Simulation summary

| Compound | Symmetry | Case | Theory | Lasting local magnetic moment from dynamical mean-field theory for the frontier bands [μ_B] |
|---|---|---|---|---|
| VO$_2$(M1) | P2$_1$/c | bands: r2scan, kelvin: 600 | r²SCAN+DMFT on the frontier bands at 600 K, paramagnetic | 1 |
| SrCaCrTiO$_6$ | Pc | bands: r2scan, kelvin: 600 | r²SCAN+DMFT on the frontier bands at 600 K, paramagnetic | 2 |
| Ti$_2$O$_3$ | Pbcn | bands: r2scan, kelvin: 600 | r²SCAN+DMFT on the frontier bands at 600 K, paramagnetic | 1 |